Calculations on In2AlGa5B2P10 (Cm, #8) with r²SCAN (remark: doubtful: it includes the strain energy of another functional's geometry) yield a mixing energy relative to InGa3BP5 and InAl3BP5 in the R3m structure of 0.962 meV per atom.